LuZnSn [P63/mmc] by DFT (r2SCAN) → density 9.05 g/cm³, energy above the convex hull of competing phases -42 meV per atom, cohesive energy of the solid 3.57 eV per atom, total DOS at the Fermi energy 0.15 per eV per atom
rhombohedral Al4C3 by rev-vdW-DF2 → density 2.95 g/cm³, energy above the convex hull of competing phases -178 meV per atom; vs experiment: density = 2.99 g/cm³ (hexagonal)
YRh3Si2 [Imma] by DFT (r2SCAN) → density 7.99 g/cm³, energy above the convex hull of competing phases -37 meV per atom, cohesive energy of the solid 6.08 eV per atom, total DOS at the Fermi energy 0.16 per eV per atom
orthorhombic yttrium gallium antimonide Y5Ga2Sb2 [Cmce, #64] by r2SCAN+rVV10 → density 5.76 g/cm³, energy above the convex hull of competing phases -23 meV per atom, cohesive energy of the solid 4.73 eV per atom, total DOS at the Fermi energy 0.34 per eV per atom
SnH4 [C2/c] by optB86b-vdW → density 2.62 g/cm³, energy above the convex hull of competing phases 281 meV per atom
orthorhombic CrSI [Pmmn, #59] by r2SCAN+rVV10 → density 4.56 g/cm³, energy above the convex hull of competing phases 11 meV per atom, cohesive energy of the solid 3.62 eV per atom
orthorhombic terbium telluride Tb2Te3 [Fddd, #70] by hybrid DFT (HSE06) → density 6.55 g/cm³, energy above the convex hull of competing phases -78 meV per atom
cubic thorium ruthenium carbide ThRu3C [Pm-3m, #221] by DFT (r2SCAN) → density 12.18 g/cm³, energy above the convex hull of competing phases -37 meV per atom, cohesive energy of the solid 6.79 eV per atom, total DOS at the Fermi energy 0.38 per eV per atom
LaTi2N2 [Immm] by DFT (r2SCAN) → density 5.70 g/cm³, energy above the convex hull of competing phases 58 meV per atom, cohesive energy of the solid 6.08 eV per atom, total DOS at the Fermi energy 0.54 per eV per atom
Heusler LiAg2Sn by DFT (r2SCAN) → density 7.81 g/cm³, energy above the convex hull of competing phases 10 meV per atom, cohesive energy of the solid 2.83 eV per atom, total DOS at the Fermi energy 0.23 per eV per atom
MgZrO3 [R3c] by DFT (r2SCAN) → density 4.73 g/cm³, energy above the convex hull of competing phases 48 meV per atom, cohesive energy of the solid 6.57 eV per atom
rhombohedral LiSb2Te4 [R-3m, #166] by optB86b-vdW → density 6.10 g/cm³, energy above the convex hull of competing phases 30 meV per atom, total DOS at the Fermi energy 0.46 per eV per atom